First-principles data

Task: estimate the r2SCAN+rVV10 result for Ac2MnO5 (space group Pnma).
Answer: bulk modulus K 137 GPa

Q: What does r2SCAN+D4 give for PuBr2Cl2 (space group Cmmm)?
A: The bulk modulus K is 13 GPa.

Q: What does DFT-PBEsol give for PbSc3N2 (space group P63/mmc)?
A: The bulk modulus K is 131 GPa.

Q: What does r2SCAN+rVV10 give for Ni2TaTe3 (space group P2_1/m)?
A: The bulk modulus K is 38 GPa.

Task: estimate the r2SCAN+rVV10 result for CaCl2F2Sr (space group P4/nmm).
Answer: bulk modulus K 61 GPa

Task: estimate the DFT-r2SCAN result for AlCoFe4 (space group P3m1).
Answer: bulk modulus K 167 GPa

Task: estimate the DFT-r2SCAN result for nickel orthotitanate (space group Fd-3m).
Answer: bulk modulus K 200 GPa

Q: What does DFT-r2SCAN give for Nb2O6SrTi2 (space group P4/mmm)?
A: The bulk modulus K is 196 GPa.

Task: estimate the r2SCAN+U result for orthorhombic vanadium(III) phosphate (space group Cmcm).
Answer: bulk modulus K 119 GPa

Task: estimate the DFT-r2SCAN result for Mn5Os3 (space group Cmmm).
Answer: bulk modulus K 186 GPa

Task: estimate the DFT-r2SCAN result for FeLa3O6 (space group Cmc2_1).
Answer: bulk modulus K 123 GPa

Q: What does DFT-r2SCAN give for Ti5Ga3 (space group P63/mcm) (no spin)?
A: The bulk modulus K is 127 GPa.